Simulation summary

| crystal | space group | system | method | remark | result |
|---|---|---|---|---|---|
| LaPdSiZn2 | Imm2 | - | r2SCAN+SOC | - | near-Fermi-level density of states (DOS, window half-width ≈ 0.2 eV) 0.470 states/eV per atom |
| Bi2PTi6 | P-62m | - | AM05 | - | near-Fermi-level density of states (DOS, window half-width ≈ 0.2 eV) 1.011 states/eV per atom |
| MoN2Ta | P-3m1 | (11-20) slab, d_slab = 7.2 Å | r2SCAN meta-GGA | - | near-Fermi-level density of states (DOS, window half-width ≈ 0.2 eV) 0.512 states/eV per atom |
| La2PdPt | R-3m | (11-20) slab, d_slab = 8.4 Å | r2SCAN+SOC | - | near-Fermi-level density of states (DOS, window half-width ≈ 0.2 eV) 0.669 states/eV per atom |
| AlIrSc2 | P4/mmm | - | r2SCAN meta-GGA | - | near-Fermi-level density of states (DOS, window half-width ≈ 0.2 eV) 0.457 states/eV per atom; average Fermi velocity 5.050 10⁵ m/s |
| I6Na2Tc | R-3 | nanosheet, 3-layer slab | r2SCAN+rVV10 | - | near-Fermi-level density of states (DOS, window half-width ≈ 0.2 eV) 1.180 states/eV per atom |
| Ge2LaPd4 | P42/mnm | (001) slab, d_slab = 3.9 Å | GGA-PBEsol | doubtful | near-Fermi-level density of states (DOS, window half-width ≈ 0.2 eV) 0.954 states/eV per atom |
| HfPt2Cu | Pmmn | (001) surface, 9.6 Å film | GGA-PBEsol | - | near-Fermi-level density of states (DOS, window half-width ≈ 0.2 eV) 0.352 states/eV per atom |
| Ca4Zn3Sn | R-3m | - | HSE06 hybrid DFT | - | near-Fermi-level density of states (DOS, window half-width ≈ 0.2 eV) 0.562 states/eV per atom |
| Au4HfSc | - | film, in (010) orientation,, thickness ≈ 9 Å, indexed as {100} in the underlying tetragonal cell | WC | - | near-Fermi-level density of states (DOS, window half-width ≈ 0.2 eV) 0.532 states/eV per atom |
| NiSnY | P-62m | - | r2SCAN+rVV10 | - | near-Fermi-level density of states (DOS, window half-width ≈ 0.2 eV) 0.362 states/eV per atom |
| TiMnIrZn | - | (110) film, about 8 Å thick | GGA-PBEsol | - | near-Fermi-level density of states (DOS, window half-width ≈ 0.2 eV) 0.750 states/eV per atom; spin polarisation in the vicinity of the Fermi level -43.72 %; largest on-site spin moment 3.466 μ_B |
| Co3FePd2 | P3m1 | - | HSE06 hybrid DFT | - | near-Fermi-level density of states (DOS, window half-width ≈ 0.2 eV) 0.411 states/eV per atom; spin polarisation in the vicinity of the Fermi level -45.03 %; largest on-site spin moment 3.347 μ_B |
| CoCu2Al4 | C2/m | - | GGA-PBEsol | - | near-Fermi-level density of states (DOS, window half-width ≈ 0.2 eV) 0.506 states/eV per atom |
| CuHf4Pd | P4/mmm | (110) slab, d_slab = 11.2 Å | r2SCAN meta-GGA | - | near-Fermi-level density of states (DOS, window half-width ≈ 0.2 eV) 0.720 states/eV per atom |
| MgHf2C | R3m | - | BEEF-vdW | - | near-Fermi-level density of states (DOS, window half-width ≈ 0.2 eV) 0.639 states/eV per atom; average Fermi velocity 3.376 10⁵ m/s |
| CuFeSb | R3m | (11-20) slab, d_slab = 4.1 Å | SOGGA | - | near-Fermi-level density of states (DOS, window half-width ≈ 0.2 eV) 0.818 states/eV per atom; spin polarisation in the vicinity of the Fermi level -26.90 %; largest on-site spin moment 3.045 μ_B |
| AgGa5Mg4 | P4/mmm | (110) slab, d_slab = 4.2 Å | vdW-DF2 | doubtful | near-Fermi-level density of states (DOS, window half-width ≈ 0.2 eV) 0.428 states/eV per atom |
| InPd2Y2 | - | film, in (100) orientation,, ≈8-Å-thick layer | HSE06 hybrid DFT | - | near-Fermi-level density of states (DOS, window half-width ≈ 0.2 eV) 0.500 states/eV per atom |
| BMg2Pd2Pt4 | I4/mmm | (101) slab, d_slab = 9.3 Å | v2-sregTM | doubtful | near-Fermi-level density of states (DOS, window half-width ≈ 0.2 eV) 0.554 states/eV per atom |
| HfIn6Ti5 | Immm | (001) slab, d_slab = 19.0 Å | r2SCAN+SOC | - | near-Fermi-level density of states (DOS, window half-width ≈ 0.2 eV) 0.862 states/eV per atom |
| Ta2TiW8 | - | film, in (001) orientation,, about 14 Å thick, orientation given in the ordered crystal's axes, with niobium in place of the outermost tungsten | GGA-PBEsol | - | near-Fermi-level density of states (DOS, window half-width ≈ 0.2 eV) 0.752 states/eV per atom |
| CuNiTe | P4/nmm | (001) slab, d_slab = 5.8 Å | r2SCAN meta-GGA | doubtful: the k-mesh, or the interpolation on it, may be too coarse | near-Fermi-level density of states (DOS, window half-width ≈ 0.2 eV) 0.849 states/eV per atom |
| N5Nb3Ti2 | C2/m | (010) slab, d_slab = 6.5 Å | r2SCAN meta-GGA | - | near-Fermi-level density of states (DOS, window half-width ≈ 0.2 eV) 0.543 states/eV per atom |
| Co3Fe2Pd3 | P3m1 | - | GGA-PBEsol | - | near-Fermi-level density of states (DOS, window half-width ≈ 0.2 eV) 1.000 states/eV per atom; spin polarisation in the vicinity of the Fermi level -63.20 %; largest on-site spin moment 2.792 μ_B |
| Hf2NZr | Cmmm | (100) slab, d_slab = 9.6 Å | r2SCAN meta-GGA | - | near-Fermi-level density of states (DOS, window half-width ≈ 0.2 eV) 0.656 states/eV per atom |
| Pd3Ti5 | P4/mmm | (110) slab, d_slab = 8.2 Å | r2SCAN meta-GGA | - | near-Fermi-level density of states (DOS, window half-width ≈ 0.2 eV) 1.093 states/eV per atom |
| Rh5TiZn2 | I4/mmm | (100) slab, d_slab = 9.8 Å | r2SCAN meta-GGA | - | near-Fermi-level density of states (DOS, window half-width ≈ 0.2 eV) 0.737 states/eV per atom |
| Zr5Ru | C2/m | (100) surface, 20.5 Å film | GGA-PBEsol | - | near-Fermi-level density of states (DOS, window half-width ≈ 0.2 eV) 1.200 states/eV per atom |
| Al2La2Se | R-3m | (11-20) slab, d_slab = 8.7 Å | r2SCAN meta-GGA | - | near-Fermi-level density of states (DOS, window half-width ≈ 0.2 eV) 0.593 states/eV per atom |
| Fe3Hf4Mn | P4/mmm | (110) slab, d_slab = 8.8 Å | r2SCAN meta-GGA | - | near-Fermi-level density of states (DOS, window half-width ≈ 0.2 eV) 0.688 states/eV per atom; spin polarisation in the vicinity of the Fermi level -30.44 %; largest on-site spin moment 3.477 μ_B |
| AgIn8 | I4/mmm | - | BLYP | - | near-Fermi-level density of states (DOS, window half-width ≈ 0.2 eV) 0.464 states/eV per atom |